Computed values

formula; space group; functional; result
Sr2Ca3Ga2; C2/m; r2SCAN meta-GGA; "saturation magnetization 0.001 T; spin polarization at the Fermi level -22 %"
TiCrFeGa; F4̄3m, cubic; r2SCAN meta-GGA; saturation magnetization 0.66 T
Na2MgMnF6; P21/c; r²SCAN+U; saturation magnetization 0.49 T
La3O2Se2; C2/m; r2SCAN meta-GGA; "saturation magnetization 0.052 T; spin polarization at the Fermi level 43 %"
NiFe2Ti3(PO4)6; P1; r²SCAN+U; saturation magnetization 0.16 T
Mn3Si5; P-4n2; r2SCAN meta-GGA; "saturation magnetization 0.12 T; spin polarization at the Fermi level -100 %"
Sr₅In₂Ge; I4/mcm, tetragonal; r2SCAN meta-GGA; "saturation magnetization 0.064 T; spin polarization at the Fermi level 12 %"
CeYS2F2; P4mm; r2SCAN meta-GGA; saturation magnetization 0.11 T
SrGa₂UBr₈; P2/m, monoclinic; r²SCAN+U; saturation magnetization 0.052 T
K₃Sr₂AmO₆; C2/m, monoclinic; r2SCAN meta-GGA; saturation magnetization 0.22 T
NbMnSb; F4̄3m, cubic; r2SCAN meta-GGA; "saturation magnetization 0.21 T; spin polarization at the Fermi level -100 %"
BaRuF₆; P1̄, triclinic; r2SCAN meta-GGA; saturation magnetization 0.20 T
Ti₄FeRh; P4/mmm, tetragonal; r2SCAN meta-GGA; "saturation magnetization 0.024 T; spin polarization at the Fermi level -12 %"
Hf₄CrZn₃; P4/mmm, tetragonal; r2SCAN meta-GGA; "saturation magnetization 0.11 T; spin polarization at the Fermi level -29 %"
Nb₄FeC₂; Cmcm, orthorhombic; r2SCAN meta-GGA; "saturation magnetization 0.21 T; spin polarization at the Fermi level 21 %"
Y₃CrS₆; Pnnm, orthorhombic; r2SCAN meta-GGA; saturation magnetization 0.17 T
Co2AsP; Pmc21; r2SCAN meta-GGA; "saturation magnetization 0.14 T; spin polarization at the Fermi level 53 %"
CrNi₉Ga₂; P4/mmm, tetragonal; r2SCAN meta-GGA; "saturation magnetization 0.15 T; spin polarization at the Fermi level -54 %"
Ca₄GeBr₅; C2/m, monoclinic; r²SCAN+rVV10; "saturation magnetization 0.006 T; spin polarization at the Fermi level -78 %"
MnPuO₄(OH)₂; Cm, monoclinic; r²SCAN+U; saturation magnetization 0.52 T
Y₂Ti₂Si₂C; I4/mmm, tetragonal; r2SCAN meta-GGA; "saturation magnetization 0.17 T; spin polarization at the Fermi level 37 %"
TlBa₂PuF₈; I4̄m2, tetragonal; r²SCAN+U; saturation magnetization 0.26 T
WMo2Cr; P4/mmm; r2SCAN meta-GGA; "saturation magnetization 0.049 T; spin polarization at the Fermi level -8 %"
Ca₂Ce₃PuN₆; C2/m, monoclinic; r2SCAN meta-GGA; "saturation magnetization 0.37 T; spin polarization at the Fermi level 99 %"